We ran r²SCAN+rVV10 on the band of the bend of OH bonded to two Al (the highest in wavenumber of 3 such; 5 modes per cell) at the reacting site before the step O-H* + MoF6 → O-MoF5* + HF on hydroxylated α-Al2O3(0001), with 15.3 bridging OH per nm² (1.4 nm² cell) (remark: not checked against measurements) and found that its out-of-plane IR intensity per cell is 37 km/mol.

We ran PBEsol on the band of the rock of CH3 bonded to Si (the 2nd highest in wavenumber of 3 such; one mode per cell) at the reacting site after the step O-H* + SiMe3Cl → O-SiMe2Cl* + CH4 on amorphous SiO2 with a surface OH density of 4.1 nm⁻² (A_cell = 1.5 nm²) (remark: not checked against measurements; one small patch, and a learned potential made the glass; the product may have lower forms; rough, from few k-points) and found that its IR band intensity per simulation cell (sum over both field directions parallel to the surface) is 27 km/mol.